First-principles data

Q: What does r2SCAN give for B36CMg3Si9 (R3m)?
A: The upper limit of the phonon spectrum is 1092 cm⁻¹, the average phonon frequency is 608 cm⁻¹, the Θ_D from the first moment of the phonon DOS is 1166 K, the largest phonon band gap is 50 cm⁻¹, the zero-point energy correction is 113.1 meV per atom and the c_V(298 K) is 0.885 J/(g K).

Q: What does r2SCAN give for AlCr6Ga (Pm-3)?
A: The upper limit of the phonon spectrum is 346 cm⁻¹, the average phonon frequency is 200 cm⁻¹, the Θ_D from the first moment of the phonon DOS is 383 K, the largest phonon band gap is 37 cm⁻¹, the zero-point energy correction is 37.1 meV per atom and the c_V(298 K) is 0.449 J/(g K).

Q: What does r2SCAN give for Ag2GeO3 (Cmc21)?
A: The upper limit of the phonon spectrum is 808 cm⁻¹, the highest zone-centre LO frequency is 808 cm⁻¹, the average phonon frequency is 289 cm⁻¹, the Θ_D from the first moment of the phonon DOS is 555 K, the largest phonon band gap is 174 cm⁻¹ and the zero-point energy correction is 53.8 meV per atom.

Q: What does r2SCAN+rVV10 give for AgBiP2S6 (P-1)?
A: The upper limit of the phonon spectrum is 604 cm⁻¹, the highest zone-centre LO frequency is 604 cm⁻¹, the average phonon frequency is 239 cm⁻¹, the Θ_D from the first moment of the phonon DOS is 458 K, the largest phonon band gap is 80 cm⁻¹ and the zero-point energy correction is 44.4 meV per atom.

Task: estimate the r2SCAN result for S2Sc2Se (Immm).
Answer: upper limit of the phonon spectrum 414 cm⁻¹, highest zone-centre LO frequency 414 cm⁻¹, average phonon frequency 206 cm⁻¹, Θ_D from the first moment of the phonon DOS 394 K, largest phonon band gap 0 cm⁻¹ and zero-point energy correction 38.2 meV per atom

Q: What does r2SCAN give for FeS6Ta3 (P6322)?
A: The upper limit of the phonon spectrum is 395 cm⁻¹, the average phonon frequency is 246 cm⁻¹, the Θ_D from the first moment of the phonon DOS is 472 K, the largest phonon band gap is 86 cm⁻¹, the zero-point energy correction is 45.8 meV per atom and the c_V(298 K) is 0.276 J/(g K).

Q: What does r2SCAN give for P4V (C2/c)?
A: The upper limit of the phonon spectrum is 511 cm⁻¹, the average phonon frequency is 307 cm⁻¹, the Θ_D from the first moment of the phonon DOS is 590 K, the largest phonon band gap is 28 cm⁻¹, the zero-point energy correction is 57.2 meV per atom and the c_V(298 K) is 0.587 J/(g K).

Q: What does r2SCAN+rVV10 give for MgTe2Zn (Cm)?
A: The upper limit of the phonon spectrum is 301 cm⁻¹, the highest zone-centre LO frequency is 301 cm⁻¹, the average phonon frequency is 144 cm⁻¹, the Θ_D from the first moment of the phonon DOS is 276 K, the largest phonon band gap is 55 cm⁻¹ and the zero-point energy correction is 26.7 meV per atom.

Q: What does r2SCAN give for AgZnPS4 (Pna21)?
A: The upper limit of the phonon spectrum is 572 cm⁻¹, the highest zone-centre LO frequency is 572 cm⁻¹, the average phonon frequency is 235 cm⁻¹, the Θ_D from the first moment of the phonon DOS is 451 K, the largest phonon band gap is 88 cm⁻¹ and the zero-point energy correction is 43.7 meV per atom.

Q: What does r2SCAN+rVV10 give for Al(OH)2Br·2H2O (C2/c)?
A: The upper limit of the phonon spectrum is 3756 cm⁻¹, the highest zone-centre LO frequency is 3755 cm⁻¹, the average phonon frequency is 1015 cm⁻¹, the Θ_D from the first moment of the phonon DOS is 1947 K, the largest phonon band gap is 1753 cm⁻¹ and the zero-point energy correction is 188.8 meV per atom.

Q: What does r2SCAN give for 8H perovskite Ba4NaO12Ru3?
A: The upper limit of the phonon spectrum is 781 cm⁻¹, the average phonon frequency is 306 cm⁻¹, the Θ_D from the first moment of the phonon DOS is 588 K, the largest phonon band gap is 30 cm⁻¹, the zero-point energy correction is 57.0 meV per atom and the c_V(298 K) is 0.378 J/(g K).

Q: What does r2SCAN+rVV10 give for Pt2SeS3 (C2/m)?
A: The upper limit of the phonon spectrum is 349 cm⁻¹, the average phonon frequency is 229 cm⁻¹, the Θ_D from the first moment of the phonon DOS is 440 K, the largest phonon band gap is 52 cm⁻¹, the zero-point energy correction is 42.6 meV per atom and the c_V(298 K) is 0.236 J/(g K).

Task: estimate the r2SCAN+U result for NiO3Se (Pnma).
Answer: upper limit of the phonon spectrum 795 cm⁻¹, highest zone-centre LO frequency 795 cm⁻¹, average phonon frequency 361 cm⁻¹, Θ_D from the first moment of the phonon DOS 693 K, largest phonon band gap 115 cm⁻¹ and zero-point energy correction 67.2 meV per atom

Q: What does r2SCAN give for δ-Al3FeSi2 (Pbcn)?
A: The upper limit of the phonon spectrum is 490 cm⁻¹, the average phonon frequency is 273 cm⁻¹, the Θ_D from the first moment of the phonon DOS is 523 K, the largest phonon band gap is 35 cm⁻¹, the zero-point energy correction is 50.7 meV per atom and the c_V(298 K) is 0.666 J/(g K).

Task: estimate the r2SCAN result for AgF6Pd (P-1).
Answer: upper limit of the phonon spectrum 625 cm⁻¹, average phonon frequency 283 cm⁻¹, Θ_D from the first moment of the phonon DOS 542 K, largest phonon band gap 121 cm⁻¹, zero-point energy correction 52.6 meV per atom and c_V(298 K) 0.505 J/(g K)

Task: estimate the r2SCAN result for B3O9ScSr3 (R-3).
Answer: upper limit of the phonon spectrum 1361 cm⁻¹, highest zone-centre LO frequency 1350 cm⁻¹, average phonon frequency 475 cm⁻¹, Θ_D from the first moment of the phonon DOS 911 K, largest phonon band gap 250 cm⁻¹ and zero-point energy correction 88.4 meV per atom

Task: estimate the r2SCAN+rVV10 result for In4Se8Sn (R3m) (remark: may be too low, without LO-TO splitting).
Answer: upper limit of the phonon spectrum 237 cm⁻¹

Task: estimate the r2SCAN result for N2OSrW (Pca21).
Answer: upper limit of the phonon spectrum 1046 cm⁻¹, average phonon frequency 356 cm⁻¹, Θ_D from the first moment of the phonon DOS 683 K, largest phonon band gap 12 cm⁻¹, zero-point energy correction 66.2 meV per atom and c_V(298 K) 0.303 J/(g K)

Task: estimate the r2SCAN+rVV10 result for CdZn2Te3 (Cc).
Answer: upper limit of the phonon spectrum 200 cm⁻¹, highest zone-centre LO frequency 200 cm⁻¹, average phonon frequency 119 cm⁻¹, Θ_D from the first moment of the phonon DOS 228 K, largest phonon band gap 8 cm⁻¹ and zero-point energy correction 22.1 meV per atom

Q: What does r2SCAN+U give for CoGa2TiO6 (R3)?
A: The upper limit of the phonon spectrum is 734 cm⁻¹, the highest zone-centre LO frequency is 714 cm⁻¹, the average phonon frequency is 372 cm⁻¹, the Θ_D from the first moment of the phonon DOS is 714 K, the largest phonon band gap is 8 cm⁻¹ and the zero-point energy correction is 69.2 meV per atom.

Q: What does r2SCAN give for MgAl2Si2 (P-3m1) (remark: may be too low, without LO-TO splitting)?
A: The upper limit of the phonon spectrum is 408 cm⁻¹.

Task: estimate the r2SCAN+U result for GaNi2O4 (Fd-3m) (remark: may be too low, without LO-TO splitting).
Answer: upper limit of the phonon spectrum 689 cm⁻¹

Task: estimate the r2SCAN result for O19Os4Sr7 (C2/m) (remark: may be too low, without LO-TO splitting).
Answer: upper limit of the phonon spectrum 786 cm⁻¹

Q: What does r2SCAN+rVV10 give for Cs4MnSe4 (Ccce) (remark: may be too low, without LO-TO splitting)?
A: The upper limit of the phonon spectrum is 314 cm⁻¹.

Q: What does r2SCAN give for B6Cs2H6 (Fm-3m)?
A: The upper limit of the phonon spectrum is 2550 cm⁻¹, the average phonon frequency is 845 cm⁻¹, the Θ_D from the first moment of the phonon DOS is 1622 K, the largest phonon band gap is 1426 cm⁻¹, the zero-point energy correction is 157.2 meV per atom and the c_V(298 K) is 0.492 J/(g K).

Q: What does r2SCAN give for wolframite-type GaTaO4 (P2/c)?
A: The upper limit of the phonon spectrum is 844 cm⁻¹, the average phonon frequency is 388 cm⁻¹, the Θ_D from the first moment of the phonon DOS is 744 K, the largest phonon band gap is 0 cm⁻¹, the zero-point energy correction is 72.2 meV per atom and the c_V(298 K) is 0.351 J/(g K).

Q: What does r2SCAN give for cubic O3RuSr (remark: has imaginary modes; may be too low, without LO-TO splitting)?
A: The upper limit of the phonon spectrum is 708 cm⁻¹.

Q: What does r2SCAN+rVV10 give for C4H14MnN8O6 (P-1)?
A: The upper limit of the phonon spectrum is 3589 cm⁻¹, the highest zone-centre LO frequency is 3589 cm⁻¹, the average phonon frequency is 1068 cm⁻¹, the Θ_D from the first moment of the phonon DOS is 2049 K, the largest phonon band gap is 1214 cm⁻¹ and the zero-point energy correction is 198.6 meV per atom.

Q: What does r2SCAN+rVV10 give for CdMgSeTe (Cc)?
A: The upper limit of the phonon spectrum is 308 cm⁻¹, the highest zone-centre LO frequency is 308 cm⁻¹, the average phonon frequency is 144 cm⁻¹, the Θ_D from the first moment of the phonon DOS is 276 K, the largest phonon band gap is 56 cm⁻¹ and the zero-point energy correction is 26.8 meV per atom.

Q: What does r2SCAN+rVV10 give for Al2Ba2CaP4 (C2/m)?
A: The upper limit of the phonon spectrum is 470 cm⁻¹, the highest zone-centre LO frequency is 470 cm⁻¹, the average phonon frequency is 211 cm⁻¹, the Θ_D from the first moment of the phonon DOS is 404 K, the largest phonon band gap is 25 cm⁻¹ and the zero-point energy correction is 39.2 meV per atom.

Q: What does r2SCAN give for AuLa4O7 (C2/m) (remark: has imaginary modes; may be too low, without LO-TO splitting)?
A: The upper limit of the phonon spectrum is 593 cm⁻¹.

Task: estimate the r2SCAN+rVV10 result for BiInSe2 (R3m).
Answer: upper limit of the phonon spectrum 169 cm⁻¹, highest zone-centre LO frequency 165 cm⁻¹, average phonon frequency 87 cm⁻¹, Θ_D from the first moment of the phonon DOS 168 K, largest phonon band gap 0 cm⁻¹ and zero-point energy correction 16.2 meV per atom